DFT results

clean TiN(100), Zn atom (in C2H5Zn; bonded to C, and to 2 Ti of the surface) of the adsorbed product of the step ZnEt2 → ZnEt* + Et*, adsorbed at a surface density of 0.86 × 10¹⁴ per cm² by r²SCAN+rVV10 (remark: the product may have lower forms) → bond length Zn-C 2.02 Å, shortest bond length Zn-Ti (to the surface) 2.56 Å, longest bond length Zn-Ti (to the surface) 2.89 Å, height above the adsorbate-free surface's top heavy atom 2.2 Å
amorphous In-Ga-Zn oxide (In:Ga:Zn = 1:3:2), O atom (bonded to 2 In and 2 Zn; to 2 In and 1 Ga without the defect; 3.05 Å from the defect) at interstitial H (charge -1; as a hydroxyl; nearest metals Ga at 2.3 Å, Zn at 2.4 Å, Zn at 2.7 Å, In at 2.8 Å and Ga at 2.8 Å) by r²SCAN (remark: not checked against measurements; a learned potential made the glass; metals trap two of the electrons, and in HSE06 such forms are almost never as stable as charge +1; includes a lasting rearrangement of the glass; without the cell's charged background, about 0.2 eV higher per unit of positive charge; with the core hole its sign may differ) → initial-state O 1s binding-energy shift (relative to its element's mean in the defect-free film) -0.38 eV, initial-state O 1s binding-energy shift (relative to the same atom without the defect) -0.18 eV
t-PbTiO<sub>3</sub>(001) (space group P4mm) between Ni-terminated NiAl(001) electrodes in short circuit, 16 cation layers, TiO<sub>2</sub> below, PbO above, CsCl-type NiAl lattice-matched to the film, abrupt interfaces, monodomain, polarization oriented toward the top interface, numbering from the bottom interface (P points away from it) by r²SCAN+rVV10 (remark: not checked against measurements) → mean cation Bader charge in cation plane 13 2.29 e, mean cation Bader charge in cation plane 14 1.43 e, mean cation Bader charge in cation plane 15 2.29 e, mean cation Bader charge in cation plane 16 1.02 e
NiCl2(10-14) with one added NiCl2 unit, reaction Ni* + 2 Cl* + en(g) → NiCl2(en)(g) (en = ethylenediamine) at the added Ni atom (originally bonded to 4 Cl), 1.44 nm² cell by ωB97M-V//r²SCAN+rVV10 (remark: not checked against measurements) → overall reaction energy per atom removed -0.86 eV
bare (0001) face of Ru, one impact of a neutral 25 eV Kr atom, incidence: normal, impact parameters: 0.77 Å (first-layer Ru) and 1.30 Å (Ru, 2.0 Å deep), slab temperature: 0 K, depth origin: topmost host atom, positive downward by r²SCAN molecular dynamics (remark: one trajectory, not a mean) → depth of the projectile (at 53.8 fs) -1.12 Å, depth of the projectile (at 78 fs) -1.38 Å, depth of the projectile (at 97.4 fs) -1.89 Å, depth of the projectile (at 117.1 fs) -2.48 Å, depth of the projectile (at 155.4 fs) -3.67 Å, depth of the projectile (at 174.5 fs) -4.26 Å
a-InGaZnO (In:Ga:Zn = 3:2:1), O atom (bonded to 3 In at 2.03 to 2.11 Å), no defects, quench #8 by r²SCAN with semicore states (remark: such values missed their lab check; a learned potential made the glass) → quadrupole coupling C_Q of ¹⁷O 6.17 MHz
4H-carborundum, beryllium substitutional on silicon, 4H polytype, charge 0, spin 1, on the hexagonal site of Si, about Cs symmetry, nucleus: C with 4 Si at 1.88 to 1.90 Å, 3.01 Å from the atom with the most spin, mean of 2 alike by PBEsol on HSE06 geometries → isotropic ¹³C hyperfine coupling a 3.34 MHz, axial ¹³C hyperfine coupling b (A∥ = a + 2b) 2.26 MHz, net spin on the atom (in its Voronoi cell) 0.048 electrons
N vacancy near the interface of SiO2 on Si3N4 (model 2), 6.3 Å from interface 2 on the amorphous Si<sub>3</sub>N<sub>4</sub> side, bonded to 3 Si atoms, E<sub>F</sub> at the valence-band top of amorphous Si<sub>3</sub>N<sub>4</sub>, relative to molecular N<sub>2</sub> by HSE06 (remark: one site in one model; the defect moves or rebonds away from this site; not converged with the cell's size; not checked against measurements) → formation energy (charge -2) 9.88 eV, formation energy (charge -3) 13.84 eV
6-coordinate surface site on α-AlF<sub>3</sub>(01-12), ligand transfer F* + Al(C2H5)3 → C2H5* + AlF(C2H5)2, which hands C2H5 to a top Al atom (originally bonded to 6 F), A = 1.92 nm² per surface cell by HSE06-D3(BJ)//r²SCAN+rVV10 (remark: r2SCAN+rVV10 missed its lab check on barriers; a higher saddle may lie on the way; a lower path may exist; a more strongly bound state lies off this path; the product has a lower form) → overall barrier (largest rise from any state to a later one, desorption included) 2.82 eV
Cu (space group Fm-3m), free-standing 1.07 nm thick (100) film, 6 atomic layers, with 7.8 N atoms/nm² adsorbed in an ordered layer on the top face, 300 K, current along [011] by RPBE on rescaled r²SCAN geometries (remark: not checked against measurements) → ballistic conductance per width (Fermi level shifted by -0.2 eV) 9.11 G₀/nm, ballistic conductance per width (Fermi level shifted by -0.1 eV) 9.01 G₀/nm, ballistic conductance per width (Fermi level shifted by +0.1 eV) 9.90 G₀/nm, ballistic conductance per width (Fermi level shifted by +0.2 eV) 10.6 G₀/nm
Ge dangling bond back-bonded to two Ge and one O near the Al<sub>2</sub>O<sub>3</sub>/Ge(001) interface, 0.3 Å into the Ge from interface 2, the lower (001) face of Ge against Al2O3, total charge 0, reaction: Ge-H + HF → Ge-F + H2 by RPBE (remark: one path at one site in one model; the reactants have a lower arrangement; the products have a lower arrangement; not checked against measurements) → reaction energy (final less initial state) 0.62 eV
gaseous dicobalt octacarbonyl (Co2(CO)8), C atom (bonded to O and 2 Co; one of 2 alike), free gas-phase molecule by PBEsol ΔSCF on r²SCAN+rVV10 geometries → core-level C 1s binding energy (from the vacuum level, calibrated to one measured line) 293.39 eV, core-level C 1s binding-energy shift (relative to C bonded to 4 H in gaseous CH4) 2.55 eV
Sc at the Cu(111)/TiN(111) coincidence interface with N-terminated TiN, 1 solute per 0.66 nm², 4:3 surface unit cell match, twist angle 30°, TiN strain -2.4% and -2.4% by PBEsol (remark: the same calculation in r2SCAN missed its lab check; an idealized interface, with no sites tried inside the TiN; the two sides sheared, so it depends on the coverage) → Rice-Wang change in the work of separation per solute atom (negative if embrittling) (solute on the TiN fracture surface) -2.29 eV
rutile titania, iridium substitutional on titanium, charge +1, spin 1, about D2h symmetry, nucleus: O with 3 Ti at 1.88 to 1.99 Å, 5.39 Å from the atom with the most spin, mean of 4 alike by HSE06 (remark: the sign means little, as η is near 1) → quadrupole coupling eQVzz/h of ¹⁷O 1.75 MHz, field-gradient asymmetry η 0.94
cyclic fragment cyclo[CH(SiCl<sub>3</sub>)CHCHCHCH] adsorbed at the Si/Ti-terminated (131) facet of C54-TiSi<sub>2</sub>, with a < b < c by detailed balance with unit sticking on optB88-vdW//rev-vdW-DF2 (remark: the same calculation in rev-vdW-DF2 missed its lab check on binding energies; some starts fell apart, so it may be short-lived) → log10 of the desorption rate constant in s⁻¹ (200 °C) -1.1, log10 of the desorption rate constant in s⁻¹ (300 °C) 2.4, log10 of the desorption rate constant in s⁻¹ (400 °C) 4.7
antipolar orthorhombic (Pbca) Hf<sub>0.5</sub>Zr<sub>0.5</sub>O<sub>2</sub> doped with 6.25 cat.% Sn, lattice-matched to the polar phase's (001) plane under +2% biaxial strain, own minimum-energy orientation, cation disorder from a single Hf<sub>15</sub>Zr<sub>15</sub>Sn<sub>2</sub>O<sub>64</sub> SQS by r²SCAN (remark: not checked against measurements) → shortest edge of the pseudocubic cell 4.943 Å, middle edge of the pseudocubic cell 5.148 Å, longest edge of the pseudocubic cell 5.381 Å
a-In-Zn-O (cation ratio In:Zn = 2:1), O atom (bonded to 3 In and 2 Zn; 3.30 Å from the defect) at an O vacancy (charge +2; the missing O was bonded to 3 In and 1 Zn; nearest metals In at 2.0 Å, Zn at 2.4 Å, In at 2.5 Å, In at 2.6 Å and Zn at 3.2 Å) by r²SCAN (remark: not checked against measurements; a learned potential made the glass; without the cell's charged background, about 0.2 eV higher per unit of positive charge; with the core hole its sign may differ) → initial-state O 1s binding-energy shift (relative to its element's mean in the defect-free film) 0.27 eV, initial-state O 1s binding-energy shift (relative to the same atom without the defect) 0.05 eV
hafnium mononitride (space group Fm-3m, #225), vacancy-mediated migration of vanadium, Hf-site substitutional–vacancy pair, vacancy also on the Hf site by r²SCAN (remark: not checked against measurements; activation energies built on it missed their lab check) → migration barrier (in all three dimensions) 4.10 eV, top of the highest hop in which the guest moves (above the lowest guest-vacancy pair) 3.38 eV
Ti at the Σ7 (321)[-111] symmetric tilt grain boundary in fcc Rh, 1.23 solute atoms per nm² by PBEsol (remark: the same calculation in r2SCAN missed its lab check; the solute's site lies off the boundary plane) → segregation energy from its most stable site in bulk Rh (negative if bound) (most stable site) -0.05 eV
clean Y<sub>2</sub>O<sub>3</sub>(111) (bixbyite, space group Ia-3), surface O atom (bonded to H and 3 Y; 0.2 Å above the adsorbate-free surface's top heavy atom) beside reacted MeOH (split into CH3O (on Y) and H (on O)), adsorbed at a surface density of 0.52 × 10¹⁴ per cm² by r²SCAN on r²SCAN+rVV10 geometries (remark: other products may be lower) → Bader charge of O (ground state) -1.42 e, Bader charge of O (with the core hole, counting its charge) -0.86 e
otherwise clean Si(001)-2×1, with its top layer of Ge, reaction CH2* → CH* + H* (decomposition of an adsorbed fragment; the group's H moves to a surface Ge atom that is two bonds from its site) bridging the two atoms of one dimer (Ge and Ge), 2.36 nm² cell by transition-state theory on HSE06-D3(BJ)//r²SCAN+rVV10 (remark: r2SCAN+rVV10 missed its lab check on barriers) → log10 of the rate constant of crossing the barrier in s⁻¹ (400 °C) -6.9, log10 of the rate constant of crossing the barrier in s⁻¹ (600 °C) -2.2, log10 of the rate constant of crossing the barrier in s⁻¹ (800 °C) 0.7, log10 of the rate constant of crossing the barrier in s⁻¹ (1000 °C) 2.7
amorphous SiOₓ with x = 1.75 (modelled as Si40O70), reaction Si-Si + HBr → Si-Br + H-Si of one molecule with one Si-Si bond, at one 2.38 Å bond picked as typical, with the attacked Si bonded to 3 O and 1 Si, and the leaving Si to 3 O and 1 Si at angles of 107°, 108° and 118° to the bond, with the molecule beside it, before it reacts by r²SCAN+rVV10 (remark: the glass is a bond-switching model) → distance from the attacked Si to the leaving Si 2.40 Å, distance from the attacked Si to the molecule's Br 3.79 Å, distance from the molecule's Br to the transferred H 1.45 Å, distance from the leaving Si to the transferred H 5.38 Å
monoclinic hafnium dioxide, pair made of a titanium substitutional on hafnium and interstitial nitrogen, spin magnetic moments of 1 and 0 μB in charge states -2 and -3, respectively, metastable in charge state -2 by HISS (remark: one charge is never the lowest (negative U); the same atoms are lower as another defect; such values missed their lab check) → relaxation energy (charge -2, from the geometry of charge -3) 2.01 eV, Huang Rhys factor (charge -2, from the geometry of charge -3) 77, effective phonon energy (charge -2, along the -2/-3 configuration coordinate) 23 meV, relaxation energy (charge -3, from the geometry of charge -2) 1.74 eV, Huang Rhys factor (charge -3, from the geometry of charge -2) 66, effective phonon energy (charge -3, along the -2/-3 configuration coordinate) 23 meV
iridium (100) surface, bare before adsorption, with 13.6 × 10¹⁴ S atoms/cm² adsorbed, A = 1.18 nm² per surface cell by r²SCAN+rVV10 (remark: a rebuilt layer, which a real surface needn't reach) → mean Bader charge (added S bonded to 3 Ir) -0.28 e, mean S-Ir bond length (added S bonded to 3 Ir) 2.327 Å
ordered Mg<sub>0.125</sub>Zn<sub>0.875</sub>Se (space group F-43m, #216), interstitial oxygen, ordered alloy, at the chemical-potential limit that minimizes the defect formation energy, μ_O = -3.04 eV referenced to the element by r²SCAN with HSE06 band edges (remark: a lower state may be missing; not checked against measurements) → formation energy with Fermi level at valence band top (charge 0) 2.82 eV, formation energy with Fermi level at valence band top (charge -2) 6.05 eV, formation energy with Fermi level in mid gap 2.82 eV
ordered Hf<sub>0.5</sub>Zr<sub>0.5</sub>O<sub>2</sub> (space group Pc, #7), pair made of a carbon substitutional on oxygen and a lanthanum substitutional on zirconium, polar orthorhombic polymorph, (001) planes occupied alternately by hafnium and zirconium, net charge 0, electron spin 1/2, at the oxygen position averaging 2.11 Å from 1 Hf and 2 Zr, symmetry close to C1 by DD-PBE0 on HSE06 geometries → net spin on all the C atoms 0.68 electrons, net spin on all the Hf atoms 0.01 electrons, net spin on all the La atoms 0.02 electrons, net spin on all the O atoms 0.25 electrons, net spin on all the Zr atoms 0.04 electrons
wurtzite AlN (space group P63mc), Y on Al's site next to a vacancy of N, charge 0, spin 1/2, about Cs symmetry, nucleus: N with 4 Al at 1.92 to 1.93 Å and 1 Y at 2.85 Å, 2.85 Å from the atom with the most spin by r²SCAN on HSE06 geometries (remark: in a test radical the isotropic part was over 25% off the all-electron value) → isotropic ¹⁴N hyperfine coupling a 24.1 MHz, axial ¹⁴N hyperfine coupling b (A∥ = a + 2b) 2.36 MHz
a-Al<sub>2</sub>O<sub>3</sub> (7.2 OH/nm²), band of the bend of OH bonded to two Al (the highest in wavenumber of 4 such; one mode per cell) at the reacting site after the step O-H* + HfCl4 → O-HfCl3* + HCl, A<sub>cell</sub> = 1.1 nm² by rev-vdW-DF2 (remark: not checked against measurements; one small patch, and a learned potential made the glass; other bonds also changed, which the equation doesn't show; the product may have lower forms) → infrared intensity (per cell, field normal to the surface) 4.5 km/mol
gas-phase ion-pair formation e⁻ + AlCl(NMe2) → AlCl⁻ + NMe2⁺ (rearranged) + e⁻ by PBE0-D3(BJ)//ωB97X-D3(BJ) (remark: not checked against measurements) → thermochemical threshold energy at 0 K 7.53 eV
β-gallia, pair made of a carbon substitutional on oxygen and a zinc substitutional on gallium, charge 0, at a 3-fold site of O and a 4-fold site of Ga, C1 symmetry, atom: the defect's C, with 1 O, 2 Ga and 1 Zn as neighbours by r²SCAN → on-site force constant (stiffest axis, with all other atoms held) 23.5 eV/Å², on-site force constant (middle axis, with all other atoms held) 22.2 eV/Å², on-site force constant (softest axis, with all other atoms held) 12.6 eV/Å²
hydroxylated MgO(111) substrate with 13.1 × 10¹⁴ bridging OH groups/cm², Hf atom (bonded to 4 N, and to O of the surface) of intact adsorbed Hf(NMe2)4, adsorbed at a surface density of 1.09 × 10¹⁴ per cm² by PBEsol ΔSCF on r²SCAN+rVV10 geometries (remark: not checked against measurements; less sure for a transition metal in a compound) → core-level Hf 4f7/2 binding-energy shift (relative to Hf bonded to 4 N in gaseous Hf(NMe2)4) -1.46 eV
β-phase Si<sub>3</sub>N<sub>4</sub>(0001) with 6.0 OH and 6.0 NH per nm² and 0.7 HF per nm² adsorbed on it, A = 1.50 nm² per surface cell by r²SCAN+rVV10 (remark: the starting surface has a lower form) → highest occupied level of the slab's upper half (relative to vacuum) -6.10 eV, lowest unoccupied level of the slab's upper half (relative to vacuum) -0.97 eV